First-principles data

Crystal & Symmetry & Case & Theory & Remark & Result \\
\hline
intermediate in the aqueous cleavage of the Ge-Ge bond of GeH2(GeH3)-GeH3 (a cluster model of germanium) by HF2⁻ & - & 6 further explicit waters, etchant at 1 mol/L, direct path with no adduct; at this point: with the bond broken and a new group on the center & B3LYP-D4/C-PCM & - & Ge–Ge distance to the leaving group 3.677 angstrom; Ge–F bond distance (new bond) 1.906 angstrom; new bond–leaving group bond angle 172 degrees \\
Mn substituting for Si at the coincidence interface of tetragonal MoSi2(110) with O-terminated α-quartz SiO2(0001) & - & one solute atom per 1.59 nm², matched at 9:7 surface cells, rotated by 19°, SiO2 strained by 4.4% and 4% & RPBE & the same calculation in r2SCAN missed its lab check; an idealized interface, with no sites tried inside the SiO2; the partner has distorted; the fracture surfaces are metastable; a lower, rearranged form isn't counted; the conductor would break within itself first; the bare oxygen-rich face may have a lower form & solute-induced change in the work of separation per solute atom in the Rice-Wang model, solute on the MoSi$_{2}$ side after fracture (negative = embrittling) -0.18 eV \\
amorphous InGaZnO$_{4}$ with a surface OH density of 6.9 nm⁻² & - & loss peak (mostly the symmetric C-H stretch of CH3 bonded to C) in the infrared difference spectrum (after less before, reacting groups only, field normal to the surface, 20 cm-1 line width) of the step O-H* + O-ZnEt* → (O)2Zn* + C2H6 (earlier: ZnEt2 binds at O-H and loses Et as C2H6), in-plane cell area of 1.2 nm² & r²SCAN+rVV10 & such values missed their lab check in r2SCAN+rVV10; one small patch, and a learned potential made the glass; the product may have lower forms & vibrational frequency in the harmonic approximation 2990 cm-1 \\
Ru-site Zn in amorphous Ru$_{50}$Ta$_{50}$ & - & sample mean, one value per site & PBEsol on r²SCAN geometries & not checked against measurements; a learned potential made the glass; only 2 sites gave a value & substitution energy with bulk Zn and bulk Ru as reference states 0.14 eV \\
hydroxylated α-cristobalite SiO$_{2}$(101) (single silanols, 4.9 OH/nm²) & - & band of the O-H stretch of hydrogen-bonded OH bonded to Hf and Si (one mode per cell) at the reacting site before the step O-HfI3* + H2O → O-HfI2(OH)* + HI (earlier: HfI4 binds at O-H and loses I as HI), in-plane cell area of 1.6 nm² & GGA-PBEsol & not checked against measurements & IR band intensity per simulation cell (electric field along the surface normal) 3.0 km/mol \\
the reaction IrF* → Ir* + F* on Si-terminated IrSi(011) (axes b < a < c) precovered with 5.1 F per nm² & - & 1.57 nm² cell & optB88-vdW//rev-vdW-DF2 & the same calculation in rev-vdW-DF2 missed its lab check on clean surfaces' barriers; the surface itself rearranges; the layer rearranges into a higher form than its reference, and a lower one may exist; an adsorbed state may be short-lived & reverse barrier referenced to the products adsorbed separately 0.47 eV \\
AlN (space group P63mc) doped with 1.3×10²¹ cm⁻³ Si (2.78% of the Al sublattice) & - & neutral dopants repeated periodically, r2SCAN lattice constants of the undoped host, site symmetry m (C$_{s}$), SOC neglected & HSE06 on r²SCAN geometries & not checked against measurements; another form is close in energy, and other methods may prefer it & ΔE on doping (lowest sublevel of the split CB edge, majority spin) -1.216 eV; spectral weight of the lowest-energy component of the split conduction band edge E$_{c}$ for majority-spin electrons 17 %; doping-induced shift of the second-lowest majority-spin CBM sublevel 0.037 eV; spectral weight of the second-lowest component of the split conduction band edge, spin majority 79 % \\
diffusion of the pair of substitutional Cl and a vacancy on Si sites along the (101) twin boundary in MnP-type NiSi & - & - & RPBE & not checked against measurements & defect segregation energy with respect to bulk NiSi (negative = bound) -0.78 eV \\
periodic bulk crystal of ZnCl$_{2}$ & Pna21 & etch reaction ZnCl2(s) + HI(g) → ZnClI(g) + HCl(g) & ωB97M-V//r²SCAN+rVV10 & only r2SCAN+rVV10 has a lab check's verdict & ΔE$_{rxn}$ per atom removed (overall reaction) 1.30 eV \\
C dangling bond (backed by three Si, a C adatom over a second-layer C) with P in place of the C near the interface of SiO2 on the polar faces of 4H-SiC & - & depth 0.4 Å from interface 1 into amorphous SiO$_{2}$, 4H-SiC Si face (0001) & TASK & one site in one model; the same calculation in HSE06 missed its lab check & (+2/+1) charge transition level above the VBM of 4H-SiC 0.29 eV; (+1/0) charge transition level above the VBM of 4H-SiC 0.60 eV \\
diamond cubic Si & - & substitutional Zn impurity, μ$_{i}$ = μ$_{i}$(pure element) for every species & HSE & not checked against measurements & formation energy for E$_{F}$ in the middle of the band gap 2.06 eV; favoured charge state with the Fermi energy at the middle of the band gap -1 e; E$_{form}$ at the VBM (q = -1) 2.63 eV; E$_{form}$ at the VBM (q = -2) 3.43 eV \\
acid hydrolysis of the Si–Br bond in Si(SiH$_{3}$)$_{3}$–Br (a cluster model of halogen-etched silicon) by H$_{3}$O⁺ in aqueous solution & - & 2 additional explicit water molecules, 1 M etchant, associative mechanism & ωB97M-V/SMD//B3LYP-D4 & this method missed its lab check; in ωB97M-V/SMD it lies below a neighboring minimum, so is no barrier from that side; probably too high, as the hydronium must stay beside the bond & Gibbs free energy change at 25 °C from the separated reactants to transition state 1 (Si-O bond-forming step) 52.8 kJ/mol \\
InAl$_{3}$P$_{4}$ & P$\bar{4}$3m & Au atom occupying an In lattice site, ordered phase of the alloy & r²SCAN with HSE06 band edges & spin-orbit coupling matters here, and is left out; less sure for a partly filled d or f shell; the host's gap may be too narrow & (+/0) thermodynamic transition level above the valence band edge 0.36 eV; (+/0) thermodynamic transition level below the conduction band edge 2.04 eV; (0/−) thermodynamic transition level above the valence band edge 1.03 eV; (0/−) thermodynamic transition level below the conduction band edge 1.37 eV; (−/2−) thermodynamic transition level above the valence band edge 1.47 eV; (−/2−) thermodynamic transition level below the conduction band edge 0.93 eV \\
amorphous InZnO_x (In/Zn = 1/3) & - & O atom (neighbours Zn at 1.99 Å (which has 4 O), Zn at 2.00 Å (4 O), Zn at 2.06 Å (4 O), In at 2.20 Å (4 O); 2.74 Å from the defect) at an O vacancy (charge +2; the missing O was bonded to 1 In and 3 Zn; nearest metals Zn at 2.3 Å, Zn at 2.3 Å, Zn at 2.5 Å, In at 2.5 Å and Zn at 3.1 Å), broadened by 1 eV, energy scale aligned to the experimental peak of ZnO & r²SCAN with a full core hole & not checked against measurements; a learned potential made the glass; includes a lasting rearrangement of the glass & O K-edge XANES peak height (absolute cross section, peak 1 of 3) 1.09 Mb; cross section at the 2nd of 3 maxima in the O K-edge NEXAFS 0.75 Mb; O K-edge absorption cross section at the 3rd of 3 peaks 0.61 Mb \\
zircon-type HfSiO$_{4}$ & - & B–Si defect pair (B$_{\mathrm{Si}}$–Si$_{\mathrm{Hf}}$), q = -1, point group Cs & PBEsol at r²SCAN's lattice & - & average distance between the defect B and its 2 neighbouring O atoms in a supercell of 96 lattice sites sampled at a single k-point 1.455 angstrom \\
layered hexagonal (held flat) AlN with Mg on 25% of the cation sites and Hf on 25% of the cation sites, with the dopants filling whole columns along c & - & stress-free, Al24Mg12Hf12N48 cell & r²SCAN & not checked against measurements & E − E$_{wz}$ 60.2 meV per formula unit \\
4H-SiC & - & Ga–O defect pair (Ga$_{\mathrm{Si}}$–O$_{\mathrm{i}}$), ground-state configuration in each charge state & r²SCAN & not checked against measurements & minimum eigenvalue of the elastic dipole tensor P(q = +1), electron chemical potential at the VBM (positive for a defect that expands the host) 13.8 eV; intermediate principal double-force moment of the defect (elastic dipole, positive = expansive), charge +1, Fermi level at the top of the valence band 15.7 eV; most positive principal value of the elastic dipole tensor for charge state +1, Fermi level pinned at the VBM (positive for an expansive defect) 30.4 eV \\
reaction Ti(NH2)Cp2* + H* → Ti(NH2)(Cp)* + CpH* on N/Ti-terminated TiN(100) & - & - & r²SCAN+rVV10//rev-vdW-DF2 & the same calculation in rev-vdW-DF2 missed its lab check; the saddle is only one stage's, and another may be higher; the barrier may be far too high, as the path may not begin at the reactant's lowest pose; DFT didn't follow the whole path & E$_{TS}$ − E$_{IS}$, with the reactants adsorbed separately as the initial state 1.18 eV \\
2H-AlN & - & Mg–Ti defect pair (Mg$_{\mathrm{Al}}$–Ti$_{\mathrm{Al}}$), ground-state configuration in each charge state & HSEsol & not checked against measurements & minimum eigenvalue of the elastic dipole tensor P(q = +1), electron chemical potential at the VBM (positive for a defect that expands the host) 9.5 eV; intermediate principal double-force moment of the defect (elastic dipole, positive = expansive), charge +1, Fermi level at the top of the valence band 10.5 eV; most positive principal value of the elastic dipole tensor for charge state +1, Fermi level pinned at the VBM (positive for an expansive defect) 10.7 eV \\
gaseous Sb(tBu)Cl2 & - & name: (tert-butyl)dichloroantimony & ωB97M-V//ωB97X-D3(BJ) & - & change in cation energy upon geometry optimization from the neutral structure -0.53 eV \\
Mo(110) with half a monolayer of O adsorbed at three-fold hollows in a (2×1) pattern & - & Cl atom (bonded to 3 Mo of the surface) of reacted ClF3 (split into Cl (on Mo) and 3 × F (on Mo)), adsorbed at a surface density of 0.89 × 10¹⁴ per cm² & PBEsol ΔSCF on r²SCAN+rVV10 geometries & its lab check passed, but had no case like this; other products may be lower & Cl 2p3/2 binding energy (referenced to the Fermi level, calibrated to one measured line) 198.84 eV \\
Ru2Al3 & I4/mmm & randomly placed F atoms on Ru sites, 6.0 per 100 lattice sites, or 15% of the Ru sites & r²SCAN on PBEsol geometries & many defects may have changed form on relaxing; not fully relaxed & approximate Al share of the projected DOS at the Fermi level 11 %; approximate Ru share of the projected DOS at the Fermi level 88 %; approximate F share of the projected DOS at the Fermi level 1 % \\
bond cleavage in BH$_{3}$* to yield BH$_{2}$* and H* on Rh(111) with an acetylacetonate adlayer of 1.9 ligands nm⁻² & - & 1.57 nm² cell, acac: acetylacetonate & r²SCAN+rVV10//rev-vdW-DF2 & the same calculation in rev-vdW-DF2 missed its lab check on clean surfaces' barriers; the slab's lower magnetic state isn't used; the clean surface's cell may differ in width & ΔE$_{TS}$ relative to the clean surface (gas-phase reference for both) 0.14 eV \\
OH/TiC(100), clean surface & - & coverage 0.82 per nm², reacted: split into O (on C and Ti) and H (on C), 1 O-H bond opened & rev-vdW-DF2 & the same calculation in r2SCAN+rVV10 missed its lab check; other products may be lower & reaction energy for chemisorption from the gas, with reaction at the surface (negative = exothermic) -3.66 eV \\